Computed values

| formula | space group | case | functional | result |
|---|---|---|---|---|
| RuW3Ni2Ag2Al8 | Fmmm | on the lattice of RuW3Ni2Cu2Al8 | r2SCAN | electronic density of states near the Fermi level (within about 0.4 eV) 0.409 states/eV per atom; G_H 83.86 GPa; Young's modulus (Voigt–Reuss–Hill average) 221.6 GPa; Poisson's ratio from the Hill-averaged bulk and shear moduli 0.321; longitudinal wave velocity of the polycrystalline aggregate 5.897 km s⁻¹; polycrystalline shear wave velocity 3.026 km s⁻¹ |
| TiPdGeSi | Pmn21 | lattice parameters set to TiNiGeSi values | PBEsol | calculated energy gap 0.0 eV |
| Fe5Sn | P-3m1 | - | PET-OMat-S (machine-learned potential) | cell volume per atom 13 A^3/atom |
| In3Ga3PAs5 | R3 | [0001] axis strained uniaxially by +1% | PBEsol | cell volume per atom 25 A^3/atom |